At the r2SCAN+rVV10 level, Ni5PdB6 (Cm, #8) shows an electronic density of states near the Fermi level (within about 0.4 eV) of 0.273 states/eV per atom.